Simulation summary

| formula | space group | functional | remark | result | measured |
|---|---|---|---|---|---|
| monoclinic AlGa₃N₄(010) [wurtzite (11-20)] on hexagonal tungsten diselenide (0001) | - | r²SCAN+rVV10 | - | separation work 0.369 J m-2; smallest cross-interface atomic separation 3.07 angstrom; dipole potential step across the interface 0.362 eV | - |
| P-6m2 WC(10-10) on Fm-3m Cs2ZrCl6(100) | - | r²SCAN+rVV10 with HSE06 band edges | this method failed a lab check: a barrier's change between two metals on one substrate | electron injection barrier 3.35 eV; hole injection barrier 1.57 eV | - |
| CuAu(101)/yttrium orthovanadate (110) stack | - | r²SCAN+rVV10 | this method failed a lab check: a work of adhesion's change between two substrates | ideal work of separation (W_sep) 0.570 J m-2; adhesion energy Wad (capped at twice the metal's surface energy) 0.569 J m-2; Young's contact angle 127 degrees | - |
| β-ThCl₄(101) on cubic germanium(111) | - | r²SCAN+rVV10 | - | separation work 0.410 J m-2; smallest cross-interface atomic separation 2.47 angstrom; dipole potential step across the interface 0.0877 eV | - |
| antimonene/bismuth tellurobromide vdW heterojunction | - | r²SCAN+rVV10 | unreliable, as it has next to no gap | interlayer binding energy per unit area 10.4 meV/Å^2; interlayer spacing 3.58 angstrom; interlayer dipole step -0.121 eV | - |
| α-Al(100)/cubic yttrium oxide (110) interface | - | r²SCAN+rVV10 with HSE06 band edges | this method failed a lab check: a barrier's change between two metals on one substrate | electron injection barrier 1.37 eV; hole injection barrier 4.31 eV | - |
| Al0.125Ga0.875Sb/Al0.0625Ga0.9375Sb on GaSb(001) | - | HSE06+SOC | - | CBO (Al₀.₀₆₂₅Ga₀.₉₃₇₅Sb relative to Al₀.₁₂₅Ga₀.₈₇₅Sb) -0.0501 eV; VBO (Al₀.₁₂₅Ga₀.₈₇₅Sb relative to Al₀.₀₆₂₅Ga₀.₉₃₇₅Sb) -0.0263 eV; calculated band gap Eg of Al₀.₁₂₅Ga₀.₈₇₅Sb 0.716 eV; calculated band gap Eg of Al₀.₀₆₂₅Ga₀.₉₃₇₅Sb 0.640 eV | - |
| Ba₇Bi₃O₂ | I4/mmm, tetragonal | DFT-r2SCAN | - | V/N 35.6 A^3/atom | - |
| hexagonal PtSn(101̄0) on cubic tantalum nitride (100) | - | r²SCAN+rVV10 | - | separation work 1.36 J m-2; smallest cross-interface atomic separation 2.30 angstrom; Φ(PtSn) − Φ(TaN) 1.34 eV | - |
| orthorhombic Ca₃SiO(100) on cubic zinc selenide (110) | - | r²SCAN+rVV10 | - | separation work 1.42 J m-2; smallest cross-interface atomic separation 2.26 angstrom; dipole potential step across the interface -2.62 eV | - |
| indium oxybromide/ZrSSe vdW heterojunction | - | r²SCAN+rVV10 with HSE06 band edges | this method failed a lab check: barrier for holes | VBO (ZrSSe relative to InOBr) 1.61 eV | - |
| cubic YMg(110) on orthorhombic cesium lead bromide (010), fit 2 | - | r²SCAN+rVV10 | - | smallest cross-interface atomic separation 2.67 angstrom; dipole potential step across the interface -1.40 eV | - |
| gallium arsenide/Al₀.₉₃₇₅Ga₀.₀₆₂₅As₀.₈₁₂₅P₀.₁₈₇₅ heterojunction on a (001) GaAs substrate | - | HSE06+SOC | - | CBO (Al₀.₉₃₇₅Ga₀.₀₆₂₅As₀.₈₁₂₅P₀.₁₈₇₅ relative to GaAs) 0.0323 eV; VBO (GaAs relative to Al₀.₉₃₇₅Ga₀.₀₆₂₅As₀.₈₁₂₅P₀.₁₈₇₅) 0.625 eV; calculated band gap Eg of GaAs 1.30 eV; calculated band gap Eg of Al₀.₉₃₇₅Ga₀.₀₆₂₅As₀.₈₁₂₅P₀.₁₈₇₅ 1.96 eV | - |
| AcTe₃ bilayer | - | r²SCAN+rVV10 | this method failed a lab check: work of separation | interfacial work of separation 0.339 J m-2 | - |
| hexagonal magnesium(0001) on full-Heusler Co₂FeAl(110), fit 2 | - | r²SCAN+rVV10 | - | separation work 2.38 J m-2; smallest cross-interface atomic separation 2.48 angstrom; Φ(Mg) − Φ(Co₂FeAl) -1.01 eV | - |
| monoclinic indium tantalate (110) on orthorhombic dicesium trisulfide (010) | - | r²SCAN+rVV10 | - | separation work 0.714 J m-2; smallest cross-interface atomic separation 2.53 angstrom; dipole potential step across the interface 1.48 eV | - |
| defect chalcopyrite zinc aluminum selenide (001) on cubic germanium(100), fit 2 | - | r²SCAN+rVV10 | - | separation work 0.748 J m-2; smallest cross-interface atomic separation 2.46 angstrom; dipole potential step across the interface 1.68 eV | - |
| orthorhombic Ag₂BaSnS₄(001) on a monoclinic bismuth vanadate (111̄) substrate | - | r²SCAN+rVV10 with HSE06 band edges | - | VBO (Ag₂BaSnS₄ relative to BiVO₄) 1.90 eV; CBO (Ag₂BaSnS₄ relative to BiVO₄) 0.0842 eV | - |
| ThGe2 | Cmcm | DFT-r2SCAN | - | mass per unit volume 8.86 g/cm³; formation energy with respect to competing phases 22 meV/atom; E_coh 5.21 eV atom⁻¹; N(EF) 0.33 per eV per atom | density = 8.64 g/cm³ (ZrSi2 type, pycnometry) |
| platinum dioxide/bismuth tellurochloride vdW heterojunction | - | HSE06 with r²SCAN's spin-orbit shift | - | calculated band gap Eg of BiTeCl 1.54 eV; calculated band gap Eg of PtO₂ 3.43 eV | - |
| P42/nmc HgI2(001) on Pnma NdBO3(101) | - | r²SCAN+rVV10 | - | separation work 0.248 J m-2; smallest cross-interface atomic separation 3.03 angstrom; dipole potential step across the interface -0.119 eV | - |
| tetragonal TiAlN₂(001) [rock salt (100)] on titanium disilicide (111) (Fddd) | - | r²SCAN+rVV10 | - | separation work 1.90 J m-2; smallest cross-interface atomic separation 1.93 angstrom; Φ(TiAlN₂) − Φ(TiSi₂) -2.92 eV | - |
| cubic barium zirconate (100) on a hexagonal yttrium fluorosulfide (101̄0) substrate | - | r²SCAN+rVV10 with HSE06 band edges | - | VBO (BaZrO₃ relative to YSF) -0.543 eV; CBO (BaZrO₃ relative to YSF) 0.603 eV | - |
| tetragonal Hf₅Te₄(110) on trigonal tellurium(101̄0) | - | r²SCAN+rVV10 | - | smallest cross-interface atomic separation 2.86 angstrom; dipole potential step across the interface -1.29 eV | - |